Computed values

crystal & space group & case & method & remark & result \\
\hline
Mo8Co5Ir3 & Fmm2 & - & SevenNet-0 (machine-learned potential) & - & highest zone-center phonon frequency of the computed cell 223.8 cm⁻¹; energy relative to the composition-weighted average of MoIr and MoCo in their Pmma forms 14.98 meV per atom \\
L12 Fe$_3$Ge & - & Ir atom occupying a Fe lattice site, 1 in every 24 substituted & DFT-HSE06 & doubtful & net spin magnetization integrated over the cell 66.7 μB \\
TiRh$_2$ & - & (010)-oriented film, roughly 12 Å in thickness, outermost Ti sites occupied by Hf & DFT-r2SCAN & - & calculated electronic band gap 0.00 eV \\
Zr$_2$TiN & Immm, #71 & (100)-oriented surface, 4.9 Å thick film & DFT-HSE06 & - & calculated electronic band gap 0.00 eV \\